{"compound": "reaction Ru(CH2CHCHCH2)(PhEt)* → Ru(CH2CHCHCH)(PhEt)* + H* on Ru(0001) precovered with 3.8 NH per nm²", "system": "1.59 nm² cell, PhEt: ethylbenzene", "method": "RPBE//rev-vdW-DF2", "remark": "the reactant is unbound in this method, so this means little", "activation barrier from the adsorbed reactant [eV]": 0.69}
{"compound": "*MoO(OH) → *MoO2 + *H over Mo(110)", "method": "RPBE//rev-vdW-DF2", "activation barrier from the adsorbed reactant [eV]": 0.67}